Simulation summary

We ran PBE on NpBi (space group P4/mmm) and found that its magnetization M is 2.38 μB per atom.
When Fe2CoPtN (space group P4/mmm) is calculated with r2SCAN, the magnetization M is 1.55 μB per atom.
We ran PBE on orthorhombic Ba1 In1 Li1 P2 (space group No. 26) and found that its magnetization M is 0.00 μB per atom.
When ScPd2Pb (space group Fm-3m) is calculated with r2SCAN, the magnetization M is 0.00 μB per atom.
We ran r2SCAN on hexagonal Ag1 Bi1 K1 (space group No. 194) and found that its magnetization M is 0.16 μB per atom.
We ran PBE on tetragonal Ni2 Os1 Ta2 (space group No. 139) and found that its magnetization M is 0.00 μB per atom.
We ran r2SCAN on PtGeS (space group Pca21) and found that its magnetization M is 0.00 μB per atom.
We ran r2SCAN on tetragonal Ge1 O6 Si2 (space group No. 96) and found that its magnetization M is 0.00 μB per atom.
When Mn4N (Pm-3m) is measured, the saturation moment per atom is 0.234 μB (4.2 K, ferromagnetic component, neutron diffraction). We ran r2SCAN on antiperovskite Mn4N (space group Pm-3m) and found that its magnetization M is 1.16 μB per atom.
When tetragonal Mn3 Pt4 Rh1 (space group No. 139) is calculated with r2SCAN (remark: the magnetic order is undecided), the magnetization M is 0.46 μB per atom.
We ran r2SCAN+rVV10 on triclinic Au1 Cs2 P7 (space group No. 1) and found that its magnetization M is 0.00 μB per atom.
We ran PBE on Ca2AsH (space group R-3m) and found that its magnetization M is 0.00 μB per atom.
When tetragonal Nb2 Se1 (space group No. 129) is calculated with vdW-DF-cx, the magnetization M is 0.00 μB per atom.
We ran r2SCAN+rVV10 on tetragonal Br2 Tl1 (space group No. 88) and found that its magnetization M is 0.00 μB per atom.
When orthorhombic Ca1 O3 Re1 (space group No. 62) is calculated with r2SCAN, the magnetization M is 0.00 μB per atom.
We ran r2SCAN+rVV10 on hexagonal Au1 Se1 Tl1 (space group No. 194) and found that its magnetization M is 0.00 μB per atom.
When cubic Au2 Cd1 Tb1 (space group No. 225) is calculated with r2SCAN (remark: 4f moments left out), the magnetization M is 0.00 μB per atom.
We ran r2SCAN on LiCo2O4 (space group P2/m) (remark: the magnetic order is undecided) and found that its magnetization M is 0.00 μB per atom.
We ran r2SCAN on K3Bi2O2F5 (space group I4/mmm) and found that its magnetization M is 0.00 μB per atom.
When RuIrZn2 (space group Fm-3m) is calculated with r2SCAN, the magnetization M is 0.33 μB per atom.
We ran r2SCAN+U on orthorhombic Cl6 Fe1 Mn2 (space group No. 60) and found that its magnetization M is 0.00 μB per atom.
When rhombohedral Cl6 Cs1 Sb1 (space group No. 166) is calculated with r2SCAN+rVV10, the magnetization M is 0.00 μB per atom.
We ran HSE06 on SrF4 (space group P4/nmm) and found that its magnetization M is 0.00 μB per atom.
When orthorhombic O6 Pb2 Re1 Ti1 (space group No. 25) is calculated with r2SCAN+U, the magnetization M is 0.00 μB per atom.
When RbY2F7 (space group Cmmm) is calculated with r2SCAN, the magnetization M is 0.00 μB per atom.
We ran r2SCAN on Fr3CrO4F (space group I4/mcm) and found that its magnetization M is 0.00 μB per atom.
When (H3O)KSO4 (space group P21/c) is calculated with r2SCAN+rVV10, the magnetization M is 0.00 μB per atom.
We ran PBE on orthorhombic C1 Na2 O3 (space group No. 59) and found that its magnetization M is 0.00 μB per atom.
When tetragonal Br2 Ca1 F4 Pb2 (space group No. 99) is calculated with r2SCAN+rVV10, the magnetization M is 0.00 μB per atom.
When cubic ordered Hf0.5Zr0.5Zn (space group No. 225) is calculated with r2SCAN, the magnetization M is 0.00 μB per atom.
When tetragonal Li3 Sm1 Tl4 (space group No. 123) is calculated with r2SCAN (remark: 4f moments left out), the magnetization M is 0.00 μB per atom.
When double perovskite La2NiIrO6 is calculated with r2SCAN, the magnetization M is 0.30 μB per atom.